Compound & Space group & System & Functional & Remark & Result \\
\hline
Ni2AuSn2Sb2 & R-3m, #166 & - & OFR2 & - & density of states within about 0.2 eV of the Fermi level 0.506 states/eV per atom \\
AgNiTe2 & R-3m, #166 & Ag-site Co (Co_Ag), sublattice concentration 1/7 & DFT-r2SCAN & - & lattice constant a 3.829 Å; lattice constant c 20.48 Å; mean distance from the doped site to its 6 nearest neighbours 2.577 Å; change in volume per atom -0.032 % \\
Pb4Cd2Se5Te & P-3m1, #164 & - & DFT-r2SCAN & - & calculated band gap 0.6 eV \\
Zr3NO & R-3, #148 & neutral vacancy on the Zr sublattice (V_Zr), 30 atoms per supercell, pure elements as reference & MACE-MPA-0 (machine-learned potential) & - & defect formation energy 2.6 eV \\
MoCoGa & I4mm, #107 & - & PET-OMat-S (machine-learned potential) & - & energy of formation -0.1 eV/atom \\
NaAcPb2SeS3 & Imm2, #44 & - & DFT-HSE06 & - & volume 27 Å³/atom \\
Pb4Sn2S3Se3 & P1, #1 & Sn-site Bi (Bi_Sn) (next to 2 S and 4 Se), sublattice concentration 1/4 & DFT-r2SCAN & doubtful: it includes the strain energy of another functional's geometry & substitution energy 0.7 eV \\
Mg2Zn4Se3Te3 & Cm, #8 & neutral Te-on-Se antisite defect (Te_Se) (site 3 of 3), 36 atoms per supercell, pure elements as reference & r2SCAN+D4 & - & defect formation energy 0.6 eV \\
Ca2Ni3CuSi2 (11-20) & P3m1, #156 & t_film = 9.9 Å & DFT-r2SCAN & - & surface energy 1.5 J/m2 \\
LuMoO4Cl (010) & P-1, #2 & t_film = 11.9 Å & DFT-HSE06 & - & calculated band gap 4.2 eV \\
Ba2YO3F (100) & P4/nmm, #129 & t_film = 8.7 Å & BLYP & doubtful & calculated smallest direct gap 3.260 eV \\
CdHgSSe & P3m1 & (11-20) surface, 8.5 Å film & DFT-HSE06 & - & electron affinity 4.2 eV \\